We ran r²SCAN with HSE06 band edges on a-HfO2 with a Mn3Hf metal gate (remark: a learned potential made the glass; doubtful) and found that its Φ_Bp is 4.235 eV.